DFT results

cobalt zirconium silicide Co2ZrSi2 (space group I4/mmm), Ga_Co center, 1/10 substitution by N12 => density of states within about 0.4 eV of the Fermi level 0.607 states/eV per atom
Hf2ZrS4Te2 (space group P3m1) by r2SCAN+D3(BJ) => density of states within about 0.4 eV of the Fermi level 0.202 states/eV per atom
TaRhCu4 intermetallic (space group F-43m), Pd_Cu center, with 25% palladium by HSE03 => density of states within about 0.4 eV of the Fermi level 0.460 states/eV per atom
Mg4LaY intermetallic (space group F-43m), In_Mg center, 1/32 substitution by DFT (LDA) => density of states within about 0.4 eV of the Fermi level 1.045 states/eV per atom
CaLaAl2Si2 (space group P-3m1) by OFR2 => density of states within about 0.4 eV of the Fermi level 0.427 states/eV per atom
iridium zinc germanide Ir6Zn5Ge (space group Cmmm), Va_Zn[0] center (site 3 of 3), 36-atom simulation cell by DFT (PBEsol) => density of states within about 0.4 eV of the Fermi level 0.662 states/eV per atom
Ti4N2PSb (space group P-6m2), Ti_Sb[0] center, 32-atom simulation cell by LAK => density of states within about 0.4 eV of the Fermi level 0.527 states/eV per atom
Yb4As3 (space group I-43d), neutral N interstitial, 28-atom cell by DFT (PBEsol) => density of states within about 0.4 eV of the Fermi level 0.474 states/eV per atom
Mg3HfPd4 intermetallic (space group I4/mmm) by DFT (PBEsol) => density of states within about 0.4 eV of the Fermi level 0.533 states/eV per atom
ordered Ru2PdNiSi2.5Ge1.5 (space group Cm) by hybrid DFT (HSE06) => density of states within about 0.4 eV of the Fermi level 0.202 states/eV per atom, energy of mixing from Ru2PdNiGe4 and Ru2PdNiSi4 in the Pm structure 14.03 meV/atom
La2Rh4Ge3Si (space group P-4m2), Ag substituting for Rh (site 1 of 3), 1 in 16 by r2SCAN+D3(BJ)-ATM => density of states within about 0.4 eV of the Fermi level 0.594 states/eV per atom
C15 LuRh2 by r2SCAN+rVV10 => density of states within about 0.4 eV of the Fermi level 0.666 states/eV per atom